ZnSnTeO6 in P321, electrons
functional: HSE06 + spin-orbit coupling
S (300 K, doping 1e+18 cm⁻³): -328 μV/K
S (300 K, doping 1e+19 cm⁻³): -148 μV/K
S (300 K, doping 1e+20 cm⁻³): -39 μV/K

chalcopyrite CuGaS2 in I-42d, electrons
functional: r²SCAN + spin-orbit coupling
S (300 K, doping 1e+18 cm⁻³): -274 μV/K
S (300 K, doping 1e+19 cm⁻³): -108 μV/K
S (300 K, doping 1e+20 cm⁻³): -30 μV/K

Cu1 O1 Rb1 in I4/mmm, CB electrons
functional: r²SCAN + spin-orbit coupling
S (300 K, doping 1e+18 cm⁻³): -450 μV/K
S (300 K, doping 1e+19 cm⁻³): -259 μV/K
S (300 K, doping 1e+20 cm⁻³): -108 μV/K
S (300 K, doping 1e+21 cm⁻³): -30 μV/K

Ag2 Cd1 S2 Se2 Si1 in Fmm2, CB electrons
functional: r²SCAN + spin-orbit coupling
S (300 K, doping 1e+18 cm⁻³): -269 μV/K
S (300 K, doping 1e+19 cm⁻³): -104 μV/K
S (300 K, doping 1e+20 cm⁻³): -29 μV/K

Al1 F6 Rh1 in R-3, CB electrons
functional: r²SCAN + spin-orbit coupling
remark: The electrons are so heavy that they may hop rather than move in bands, which the calculation assumes
S (300 K, doping 1e+18 cm⁻³): -793 μV/K
S (300 K, doping 1e+19 cm⁻³): -594 μV/K
S (300 K, doping 1e+20 cm⁻³): -396 μV/K
S (300 K, doping 1e+21 cm⁻³): -202 μV/K

Ag1 Cu2 S4 Sb1 in I-42m, CB electrons
functional: r²SCAN + spin-orbit coupling
remark: The undoped crystal's own electrons and holes change the coefficient by 10 μV/K or more up to 10¹⁸ per cm³ at 300 K, up to 10¹⁹ at 600 K and up to 10²⁰ at 900 K, and the second set's often at heavier doping and lower temperature too. Those values hang on the gap, and on giving electrons and holes the same relaxation time. r2SCAN usually makes a gap too narrow. HSE06 gives these bands a gap of 0.72 eV
S (300 K, doping 1e+18 cm⁻³): -79 μV/K
S (300 K, doping 1e+19 cm⁻³): -68 μV/K
S (300 K, doping 1e+20 cm⁻³): -75 μV/K

F7 Si1 Y1 in P2_1, hole carriers
functional: HSE06 + spin-orbit coupling
remark: The holes are so heavy that they may hop rather than move in bands, which the calculation assumes
S (300 K, doping 1e+18 cm⁻³): 828 μV/K
S (300 K, doping 1e+19 cm⁻³): 630 μV/K
S (300 K, doping 1e+20 cm⁻³): 432 μV/K
S (300 K, doping 1e+21 cm⁻³): 233 μV/K

cesium hexafluoroantimonate in R-3, CB electrons
functional: r²SCAN + spin-orbit coupling
S (300 K, doping 1e+18 cm⁻³): -473 μV/K
S (300 K, doping 1e+19 cm⁻³): -278 μV/K
S (300 K, doping 1e+20 cm⁻³): -110 μV/K
S (300 K, doping 1e+21 cm⁻³): -27 μV/K

YMoN3 in C2/c, holes
functional: r²SCAN + spin-orbit coupling
S (300 K, doping 1e+18 cm⁻³): 526 μV/K
S (300 K, doping 1e+19 cm⁻³): 330 μV/K
S (300 K, doping 1e+20 cm⁻³): 146 μV/K
S (300 K, doping 1e+21 cm⁻³): 55 μV/K

Ba2 S2 Se2 Ti1 in I4/mmm, CB electrons
functional: HSE06 + spin-orbit coupling
S (300 K, doping 1e+18 cm⁻³): -440 μV/K
S (300 K, doping 1e+19 cm⁻³): -242 μV/K
S (300 K, doping 1e+20 cm⁻³): -64 μV/K

RbTlO2 in R-3m, holes
functional: HSE06 + spin-orbit coupling
S (300 K, doping 1e+18 cm⁻³): 756 μV/K
S (300 K, doping 1e+19 cm⁻³): 558 μV/K
S (300 K, doping 1e+20 cm⁻³): 362 μV/K
S (300 K, doping 1e+21 cm⁻³): 182 μV/K

sulvanite copper niobium sulfide in P-43m, CB electrons
functional: r²SCAN + spin-orbit coupling
S (300 K, doping 1e+18 cm⁻³): -621 μV/K
S (300 K, doping 1e+19 cm⁻³): -423 μV/K
S (300 K, doping 1e+20 cm⁻³): -230 μV/K
S (300 K, doping 1e+21 cm⁻³): -79 μV/K

Ge1 In4 S3 in I4/mmm, hole carriers
functional: HSE06 + spin-orbit coupling
S (300 K, doping 1e+18 cm⁻³): -2 μV/K
S (300 K, doping 1e+19 cm⁻³): -2 μV/K
S (300 K, doping 1e+20 cm⁻³): -3 μV/K
S (300 K, doping 1e+21 cm⁻³): -4 μV/K

MgGaAlS4 in I-4, holes
functional: r²SCAN + spin-orbit coupling
S (300 K, doping 1e+18 cm⁻³): 794 μV/K
S (300 K, doping 1e+19 cm⁻³): 596 μV/K
S (300 K, doping 1e+20 cm⁻³): 398 μV/K
S (300 K, doping 1e+21 cm⁻³): 203 μV/K

Ag2 Cd1 Ge1 S4 in Pmn2_1, CB electrons
functional: r²SCAN + spin-orbit coupling
S (300 K, doping 1e+18 cm⁻³): -270 μV/K
S (300 K, doping 1e+19 cm⁻³): -105 μV/K
S (300 K, doping 1e+20 cm⁻³): -29 μV/K

Nb2 O8 Sr3 in R-3m, hole carriers
functional: r²SCAN + spin-orbit coupling
S (300 K, doping 1e+18 cm⁻³): 766 μV/K
S (300 K, doping 1e+19 cm⁻³): 568 μV/K
S (300 K, doping 1e+20 cm⁻³): 370 μV/K
S (300 K, doping 1e+21 cm⁻³): 177 μV/K

IrSbTe in P213, holes
functional: HSE06 + spin-orbit coupling
S (300 K, doping 1e+18 cm⁻³): 542 μV/K
S (300 K, doping 1e+19 cm⁻³): 348 μV/K
S (300 K, doping 1e+20 cm⁻³): 179 μV/K
S (300 K, doping 1e+21 cm⁻³): 67 μV/K

3R β-CuSCN in R3m, holes
functional: r²SCAN + spin-orbit coupling
S (300 K, doping 1e+18 cm⁻³): 550 μV/K
S (300 K, doping 1e+19 cm⁻³): 354 μV/K
S (300 K, doping 1e+20 cm⁻³): 175 μV/K
S (300 K, doping 1e+21 cm⁻³): 50 μV/K

S2 Sb2 Te1 in R3m, CB electrons
functional: r²SCAN + spin-orbit coupling
remark: The undoped crystal's own electrons and holes change the coefficient by 10 μV/K or more up to 10¹⁸ per cm³ at 600 K and up to 10¹⁹ at 900 K, and the second set's often at heavier doping and lower temperature too. Those values, of which some even have their sign reversed, hang on the gap, and on giving electrons and holes the same relaxation time. r2SCAN usually makes a gap too narrow. HSE06 gives these bands a gap of 0.70 eV
S (300 K, doping 1e+18 cm⁻³): -418 μV/K
S (300 K, doping 1e+19 cm⁻³): -223 μV/K
S (300 K, doping 1e+20 cm⁻³): -73 μV/K
S (300 K, doping 1e+21 cm⁻³): -41 μV/K

PbTi3O7 in P21/m, holes
functional: r²SCAN + spin-orbit coupling
S (300 K, doping 1e+18 cm⁻³): 642 μV/K
S (300 K, doping 1e+19 cm⁻³): 444 μV/K
S (300 K, doping 1e+20 cm⁻³): 248 μV/K
S (300 K, doping 1e+21 cm⁻³): 69 μV/K

SmSI-type hafnium nitride chloride, CB electrons
functional: r²SCAN + spin-orbit coupling
S (300 K, doping 1e+18 cm⁻³): -598 μV/K
S (300 K, doping 1e+19 cm⁻³): -399 μV/K
S (300 K, doping 1e+20 cm⁻³): -202 μV/K
S (300 K, doping 1e+21 cm⁻³): -39 μV/K

stillwellite-type strontium borophosphate, hole carriers
functional: r²SCAN + spin-orbit coupling
S (300 K, doping 1e+18 cm⁻³): 643 μV/K
S (300 K, doping 1e+19 cm⁻³): 446 μV/K
S (300 K, doping 1e+20 cm⁻³): 256 μV/K
S (300 K, doping 1e+21 cm⁻³): 89 μV/K

Al3 Ca1 La1 O7 in P2_1, hole carriers
functional: HSE06 + spin-orbit coupling
remark: The holes are so heavy that they may hop rather than move in bands, which the calculation assumes
S (300 K, doping 1e+18 cm⁻³): 713 μV/K
S (300 K, doping 1e+19 cm⁻³): 515 μV/K
S (300 K, doping 1e+20 cm⁻³): 318 μV/K
S (300 K, doping 1e+21 cm⁻³): 136 μV/K

Cu2S in P43212, electrons
functional: HSE06 + spin-orbit coupling
S (300 K, doping 1e+18 cm⁻³): -332 μV/K
S (300 K, doping 1e+19 cm⁻³): -153 μV/K
S (300 K, doping 1e+20 cm⁻³): -63 μV/K